{"formula": "GaAlPSb", "sg": "Pmm2", "xc": "PBE", "volume [Å³/atom]": 25.3}
{"formula": "monoclinic AlB₂N₂Sb", "sg": "Cm, monoclinic", "xc": "LDA", "volume [Å³/atom]": 15.2}